Simulation summary

compound & functional & remark & adatom adsorption energy, E_ads = E(slab+atom) − E(slab) − E(atom) [eV] \\
\hline
single Sb adatom supported on a WS2 monolayer sheet & DFT-PBEsol & not checked against measurements; a closer site of lower spin may have been missed & -0.198 \\
isolated Cl adatom on the bare TaC(100) surface & RPBE & not checked against measurements & -3.512 \\
a single Mn adatom on Cu(100) under 1.5% of biaxial tension & RPBE & the same calculation in r2SCAN+rVV10 missed its lab check on metal adatoms & -2.182 \\
Ag/Ta(100) (single adatom) & r²SCAN+rVV10 & this method missed its lab check on metal adatoms & -3.282 \\
isolated Au_ad on Al(111) (biaxial tension, ε = 3%) & r²SCAN+rVV10 & this method missed its lab check on metal adatoms & -3.870 \\
one Au adatom on the Ag(111) surface biaxially compressed by 1.5% & RPBE & the same calculation in r2SCAN+rVV10 missed its lab check on metal adatoms & -2.048 \\
a single Pd adatom on bare anatase TiO2(101) & HSE06+D3(BJ)//r²SCAN+rVV10 & the same calculation in r2SCAN+rVV10 missed its lab check on metal adatoms & -1.398 \\
V adatom on single-layer 1T-ZrS2 & r²SCAN+rVV10 & this method missed its lab check on metal adatoms; may depend on the cell and k-mesh & -3.838 \\
single Mn adatom supported on a MoTe2 monolayer sheet & HSE06+D3(BJ)//r²SCAN+rVV10 & the same calculation in r2SCAN+rVV10 missed its lab check on metal adatoms & -0.941 \\
one vanadium atom adsorbed on the bare (001) face of β-phase Mo2N & RPBE & the same calculation in r2SCAN+rVV10 missed its lab check on metal adatoms & -3.243 \\
single Si adatom supported on a MoSe2 monolayer sheet & rev-vdW-DF2 & not checked against measurements; functionals disagree on its spin & -1.343 \\
a single Hf adatom on bare AlN(10-10) & HSE06+D3(BJ)//r²SCAN+rVV10 & the same calculation in r2SCAN+rVV10 missed its lab check on metal adatoms; the adatom is metastable, as it's lower once it enters or rearranges the surface & -4.866 \\
single C adatom on a clean WC(0001) slab terminated by W & RPBE & not checked against measurements & -6.846 \\
a single Co adatom on two layers of pseudomorphic Ru on Ir(111) & DFT-PBEsol & the same calculation in r2SCAN+rVV10 missed its lab check on metal adatoms; the added element's arrangement is assumed & -4.853 \\
Zn/W(211) (single adatom) & RPBE & the same calculation in r2SCAN+rVV10 missed its lab check on metal adatoms & -1.512 \\
Au adatom on single-layer 1T-PtSe2 & rev-vdW-DF2 & the same calculation in r2SCAN+rVV10 missed its lab check on metal adatoms & -1.469 \\
one Os atom adsorbed on the Ta-terminated side of a clean θ-TaN(0001) slab & r²SCAN+rVV10 & this method missed its lab check on metal adatoms; the program warned about an electronic state; the slab's magnetism may be an artefact & -8.321 \\
B/Zn(0001) (single adatom) & r²SCAN+rVV10 & not checked against measurements; the adatom is metastable, as it's lower once it enters or rearranges the surface; the adatom is partly embedded, or the surface buckles under it & -3.128 \\
Ti/ML-WSe2 (single adatom) at 1.5% biaxial tension & r²SCAN+rVV10 & this method missed its lab check on metal adatoms & -1.601 \\